## NbAs6O12 in R-3, no. 148
SevenNet-l3i5 (machine-learned potential) results
bulk modulus: 4 GPa

## Cu7Ag in Fm-3m, no. 225
BEEF-vdW results
bulk modulus: 112 GPa

## CoMn2TiO6 in R3, no. 146
DFT (PBEsol) results
remark: doubtful: differences from other cells or methods may come from unequal k-meshes, smearings or other settings
bulk modulus: 129 GPa

## CrTi5MoN7 in R3m, no. 160
PET-OMat-S (machine-learned potential) results
bulk modulus: 274 GPa

## La2Ni3MnGa4 in P-4m2, no. 115
DFT (r2SCAN) results
bulk modulus: 95 GPa

## VRh6In in P4/mmm, no. 123
MACE-MPA-0 (machine-learned potential) results
bulk modulus: 221 GPa

## Cd6SSeTe4 in Cm, no. 8
DFT (PBEsol) results
bulk modulus: 26 GPa

## ReIr8 in I4/mmm
DFT (r2SCAN) results
bulk modulus: 379 GPa

## CaAgBi2 in P4/nmm, no. 129
DFT (r2SCAN) results
bulk modulus: 45 GPa

## diindium selenide in P-3m1, no. 164
MACE-MPA-0 (machine-learned potential) results
bulk modulus: 21 GPa

## CdMg4S2Se3 in I-4m2, no. 119
DFT (PBEsol) results
bulk modulus: 53 GPa

## SrLi2Y3S6 in C2/m
PET-OMat-S (machine-learned potential) results
bulk modulus: 55 GPa